Calculations on AlIn2P2As [Cm] with PBE+D3 yield a hole effective mass mh* harmonically averaged over directions of 0.147 m0 and an energy of mixing ΔE_mix (reference states: In3P2As and Al3P2As, both in space group Cm) of 15.80 meV/atom. With WC, we obtain for InN8Sc6Y [Cmmm] a calculated max. energy gap near EF of 0.397 eV and a calculated ε(lowest unoccupied) − ε(highest occupied) of 0.397 eV. Calculations on Al6As12B4GaIn [P1] with MACE-MPA-0 (machine-learned potential) yield a ΔEf of -0.10 eV/atom. Calculations on a neutral Cd self-interstitial (Cd_i) in CdPbTi2 [I4/mmm] (32-atom cell) with DFT-r2SCAN yield an electronic density of states near the Fermi level (within about 0.4 eV) of 0.810 states/eV per atom. With PBE+D3, we obtain for a (100)-oriented tetragonal magnesium dihydride surface (13.5 Å film) a calculated minimum vertical band gap of 3.684 eV. Calculations on a neutral Sc antisite on the Ga site (Sc_Ga) in Al2GaO6Sc [R3] (40-atom cell, from the pure elements) with DFT-PBEsol yield an E_form of -3.94 eV. With MACE-MPA-0 (machine-learned potential), we obtain for Mg2TiSiO6 [R3] a ΔEf of -2.91 eV/atom. Experimentally, Mo2N (phase not stated) has a work function of 5.33 eV. Calculations on a (11-20)-oriented surface of dimolybdenum nitride (Mo2N) [R-3m] (7.2 Å film) with RPBE yield a work function Φ of 3.59 eV. Calculations on a (10-10) slab of Al6C3S2Se (about 10 Å thick ({11-20} on the underlying hexagonal axes)) with HSE06@PBE yield a calculated E_gap of 2.42 eV. With PET-MAD-S 1.6 (machine-learned potential), we obtain for Ge5Si3 [P-43m] a bulk modulus B of 75 GPa. With MACE-MPA-0 (machine-learned potential), we obtain for a (110)-oriented chalcopyrite As2BeSi surface (3.8 Å film) a surface energy of 0.77 J m-2. Calculations on In2PSb [R3m] with PET-OMat-S (machine-learned potential) yield a ΔEf of -0.12 eV/atom.